Computed values

Task: estimate the HSE06 on r2SCAN geometries result for an In atom (bonded to 6 O; 3.90 Å from the defect) at an O vacancy (charge 0; the missing O was bonded to 2 In and 1 Zn; nearest metals In at 1.7 Å, In at 2.0 Å, Zn at 2.6 Å, Ga at 3.4 Å and Ga at 3.7 Å) in amorphous-phase InGaZnO4 (remark: such values missed their lab check, which had only other elements; a learned potential made the glass).
Answer: ¹¹⁵In quadrupolar coupling constant C_Q 185 MHz